Simulation summary

compound & space group & system & theory & remark & result \\
\hline
H/Si$_{0.5}$Ge$_{0.5}$(100)-(2×1) (two H per dimer, one on each atom) & - & reaction Ge-H* + PH3 → Ge-PH2* + H2, lateral cell area: 1.22 nm² & optB88-vdW//r2SCAN+rVV10 & r2SCAN+rVV10 missed its lab check on barriers; one random arrangement of the alloy & activation barrier (from the adsorbed state) 2.00 eV; transition-state energy (relative to the separated reactants) 1.72 eV \\
one niobium atom on an unsupported 1T-phase PtS$_{2}$ monolayer with one sulfur vacancy on the upper side & - & - & RPBE on r2SCAN+rVV10 geometries & the same calculation in r2SCAN+rVV10 missed its lab check & energy relative to the free atom (at the transition state for passing through) -4.25 eV \\
amorphous mixed oxide of indium, gallium and zinc in the atomic proportions 2:3:1 & - & Zn atom (bonded to 4 O; 2.14 Å from the defect) at an O vacancy (charge 0; the missing O was bonded to 2 In, 1 Ga and 1 Zn; nearest metals Ga at 1.6 Å, In at 1.7 Å, Zn at 2.1 Å, In at 2.5 Å and In at 3.5 Å) & r2SCAN & such values missed their lab check; a learned potential made the glass & quadrupole coupling C_Q of ⁶⁷Zn 32.1 MHz; field-gradient asymmetry η 0.62 \\
clean TiN(100) & - & surface Ti atom (bonded to 5 N, and to F of the adsorbate; 0.1 Å below the adsorbate-free surface's top heavy atom) beside reacted hexafluorobutadiene (split into C4F5 (on Ti) and F (on Ti)), surface coverage 0.86 nm⁻² & PBEsol ΔSCF on r2SCAN+rVV10 geometries & its lab check passed, but had no case like this; other products may be lower & core-level Ti 2p3/2 binding-energy shift (relative to the substrate's own line) 0.18 eV \\
gas-phase reaction Y(OtBu)3 → Y(OH)(OtBu)2 + Me2C=CH2 & - & - & PBE0-D3(BJ) & not checked against measurements & activation enthalpy at 298 K (one step) 267.0 kJ/mol; activation entropy at 298 K and 1 bar (one step) -4 J/(mol K) \\
Ni-decorated Σ7 (21$\bar{3}$0)[0001] STGB of HCP Ru & - & solute coverage of 1.64 nm⁻² & PBEsol & the same calculation in r2SCAN missed its lab check & segregation energy from its most stable site in bulk Ru (negative if bound) (most stable site) -0.59 eV \\
gas-phase silylation Ti(N(CH3)2)2Cl2 + SiH4 → Ti(N(CH3)2)(SiH3)Cl2 + HN(CH3)2 & - & - & transition-state theory with Eckart tunneling on ωB97M-V//ωB97X-D3(BJ) & not checked against measurements & log10 of the reaction probability per collision (100 °C, high-pressure limit) -25.3; log10 of the reaction probability per collision (200 °C, high-pressure limit) -21.0; log10 of the reaction probability per collision (300 °C, high-pressure limit) -18.1; log10 of the reaction probability per collision (400 °C, high-pressure limit) -16.0 \\
zinc-blende InP & F-43m & Si on In's site, in the growth that favours it most, with chemical potentials relative to the elements of 0 eV for Si and -0.36 eV for In & r2SCAN+rVV10 with HSE06 band edges & not checked against measurements & formation energy with Fermi level at valence band top (charge +1) -0.58 eV; formation energy with Fermi level in mid gap 0.13 eV \\
the gas-phase ion-pair formation e⁻ + IrCp2 → IrCp⁺ + Cp⁻ + e⁻ & - & - & r2SCAN-D4//ωB97X-D3(BJ) & not checked against measurements & thermochemical threshold energy at 0 K 9.34 eV \\
beta-Si3N4 & P63/m & Bi on Si's site, net spin 1 μB at charge 0 and 0 μB at charge -1, in a metastable form at charge 0 & HISS & it has rearranged away from the named sites; one charge is never the lowest (negative U); such barriers missed their lab check, and real ones can be far lower & classical capture barrier from the configuration-coordinate curves (hole capture at charge -1) 0.50 eV; Marcus capture barrier (hole capture at charge -1) 0.39 eV \\
Pca2₁ ZrO$_{2}$ with 3.12% Ba on cation sites, compensated by vacancies on 1.56% of O sites & - & polar-phase (111) in-plane lattice, ε$_{∥}$ = +1%, this phase in its lowest-energy epitaxial orientation, single quasirandom Zr$_{31}$BaO$_{63}$ supercell & r2SCAN+rVV10 & not checked against measurements & energy relative to the polar Pca21 film 0.0 meV per formula unit \\
Si(001)-(2×1)-Cl surface, one C atom located just below the surface reaction site & - & reaction GeH4(g) + Cl* → H* + GeH3Cl(g) (exchange with a surface group; the two bonds swap partners) at a surface Si atom, 2.36 nm² slab cell & r2SCAN+rVV10 & not checked against measurements & activation barrier (from the adsorbed state) 1.57 eV; transition-state energy (relative to the separated reactants) 1.43 eV; reverse barrier (from the adsorbed products) 1.45 eV; overall barrier (largest rise from any state to a later one, desorption included) 1.57 eV \\
clean Cu(111) surface & - & reaction HfCp(NMe2)3 → C11H22HfN3* + H* (by C-H scission; HfCp(NMe2)3 = (cyclopentadienyl)tris(dimethylamido)hafnium) at a full inhibitor layer of 1,2,4-triazole (bound by triazole → C2H2N3* + ½ H2; 5.4 per nm²), 1.48 nm² surface unit cell, gas-phase pressure of 10 Pa & transition-state theory on rev-vdW-DF2//r2SCAN+rVV10 & not checked against measurements; an unconfirmed saddle; the inhibitors move aside, over an unknown barrier; with estimated vibrations & Arrhenius activation energy of the reaction from the adsorbed state (250 °C) 1.40 eV; log10 of the rate constant of the reaction from the adsorbed state in s⁻¹ (250 °C) -0.4; log10 of the reverse rate constant in s⁻¹ (250 °C) -1.6; log10 of the reaction probability per collision (250 °C) -7.9 \\
gaseous dmap & - & name: 1-dimethylamino-2-propoxyl radical & binary-encounter-Bethe (BEB) theory on Hartree-Fock orbitals with an ωB97M-V threshold & not checked against measurements & electron-impact ionization rate coefficient (Maxwellian electrons, kT = 2 eV) 3.2e-16 m³/s; electron-impact ionization rate coefficient (Maxwellian electrons, kT = 3 eV) 2.4e-15 m³/s; electron-impact ionization rate coefficient (Maxwellian electrons, kT = 5 eV) 1.7e-14 m³/s; electron-impact ionization rate coefficient (Maxwellian electrons, kT = 10 eV) 9.7e-14 m³/s \\
dissociation of adsorbed CH$_{3}$CH$_{2}$CH$_{2}$CH into adsorbed CH$_{3}$CH$_{2}$CH$_{2}$C and H on the Al/Ir-terminated IrAl(110) surface & - & - & rev-vdW-DF2 & not checked against measurements & reaction energy (each species adsorbed separately) -0.48 eV \\
Pt$_{2}$ScSi & Cmcm & r²SCAN meta-GGA geometry, axes labelled b, c, a from longest to shortest & LAK + Boltzmann transport with a constant mean free path & the same calculation in r2SCAN missed its lab check; a component's sign depends on the scattering that is assumed; so anisotropic that a polycrystal's value can lie far from the mean & ordinary weak-field Hall coefficient at 295 K (negative if electron-like) (field along a) -4.03 ×10⁻¹⁰ m³/C; ordinary weak-field Hall coefficient at 295 K (negative if electron-like) (field along b) 2.79 ×10⁻¹⁰ m³/C; ordinary weak-field Hall coefficient at 295 K (negative if electron-like) (field along c) 3.10 ×10⁻¹⁰ m³/C; ordinary weak-field Hall coefficient at 295 K (negative if electron-like) (averaged over directions) 0.618 ×10⁻¹⁰ m³/C \\
subsurface N migration toward the (110) surface of Mo & - & 5.3 at./nm² of adsorbed N (3 per simulation cell), weakest-bound atom migrating from the deeper (2.15–4.3 Å) to the shallower (≤ 2.15 Å) subsurface region, most stable site in each, others as surface spectators & RPBE on rescaled rev-vdW-DF2 geometries & not checked against measurements & overall barrier (without zero-point energy) 1.22 eV \\
InP (F-43m) with Ge on 1.56% of the In sites (3.1×10²⁰ cm⁻³) & - & periodic array of neutral dopants, at the undoped r2SCAN+rVV10 lattice, no spin-orbit coupling & LAK on r2SCAN geometries & not checked against measurements; its carriers are neither clearly free nor bound & magnetic moment per dopant 0.42 μB; magnetic moment on Ge 0.08 μB; magnetic moment on Ge's neighbors 0.12 μB \\
gaseous [AgEt]2 & - & - & PBE0-D3(BJ) & - & dipole moment 4.58 D; HOMO energy -5.34 eV; calculated HOMO-LUMO gap 2.95 eV; zero-point energy 336.4 kJ/mol; standard entropy at 298 K 449 J/(mol K); harmonic wavenumber of the strongest infrared band 2997 cm-1 \\
the aqueous cleavage of the Ge-N bond of Ge(OH)3-NHGeH3 (a cluster model of germanium oxynitride) by OH⁻ & - & 3 further explicit waters, etchant at 1 mol/L, associative path & B3LYP-D4/C-PCM & this method missed its lab check & Gibbs energy rise at 25 °C (between the two points that set ωB97M-V's barrier) 34.4 kJ/mol \\
surface reaction SiF(ads) → F(ads) + Si(ads) on Si-terminated C54-phase TiSi$_{2}$(111) & - & - & RPBE//rev-vdW-DF2 & the surface itself rearranges & activation barrier from the adsorbed reactant 0.88 eV \\
ferroelectric orthorhombic HfO$_{2}$ & - & F incorporated on the O sublattice, at the 4a Wyckoff position with 3 Hf + 1 O neighbours, average distance 2.21 Å & r2SCAN & - & distance from the F atom to its nearest neighbour, Hf (charge 0) 2.19 Å; displacement of the F atom from the lattice site (charge 0) 0.05 Å; distance from the F atom to its nearest neighbour, Hf (charge -1) 2.20 Å; displacement of the F atom from the lattice site (charge -1) 0.08 Å \\
gaseous MoClBr4⁺ & - & singlet, cation of: tetrabromochloromolybdenum & ωB97X-D3(BJ) & a ground state's spin is unsure & largest Br-Mo-Cl angle 158 degrees \\
RhSi & Pnma & B at a vacancy trap on the Si sublattice, B with 6 Rh and 2 Si neighbors, incl. vacancy formation, μ_B from α-rhombohedral B, μ_Si from pure Si & PBEsol on rescaled r2SCAN geometries & not checked against measurements & solution energy (without zero-point energy) 2.04 eV \\